With a learned potential (on structures that it relaxed and DFT didn't), we obtain for ZrTiSi2 (space group Pmn21) (ion: Si, by: vacancy, directions: 1) a Si vacancy migration barrier along the lowest-energy path (machine-learning potential) of 0.78 eV.